Within r2SCAN meta-GGA, monoclinic W8Ta2TiCsSi22N44 (space group Pm) is found to have a density of 5.14 g/cm³, a cohesive energy of 6.25 eV/atom and a states at Fermi level of 0.071 per eV per atom. Within r²SCAN+rVV10, the (01-12) surface plane of Chevrel-phase Mo3Te4 is found to have a work function of 5.22 eV. Within r2SCAN meta-GGA, orthorhombic CrBa2S4 (space group Pnma) is found to have a bulk modulus of 37 GPa. LuRhO3 (space group Pnma) was studied in HSE06 hybrid DFT, where its theoretical least direct gap equals 2.77 eV. When it is measured, the band gap is 2.2 eV (perovskite, approximate value).